First-principles data

r²SCAN predicts that w-AlN with 6.25% Zr and 2.08% compensating vacancies on the cation sublattice ((0001) film at -3% biaxial strain, one quasi-random Al44Zr3N48 cell) (remark: the same calculation in r2SCAN+rVV10 missed its lab check) has an ε∞ perpendicular to c of 4.39 and an electronic contribution-only relative permittivity ε∞,33, 3 ∥ c of 4.66.